tetragonal Ir4Co (space group No. 87)
functional: SCAN+rVV10
DOS within ~0.2 eV of E_F: 0.820 states/eV per atom
spin polarisation of the electronic states near the Fermi level: -13.23 %
maximum local spin moment: 1.924 μ_B